compound  space group  method  ΔHf [eV/atom]
ordered GaAs₀.₇₅P₀.₂₅  P4̄3m, no. 215  MACE-MPA-0 (machine-learned potential)  -0.37
HfSi₅N₈  I4̄, no. 82  PET-OMat-S (machine-learned potential)  -1.05
VMoSSe₃  P3m1, no. 156  rVV10  -0.70
ordered Ge₁.₅Si₁.₅N₄  R3, no. 146  DFT-PBE  -0.47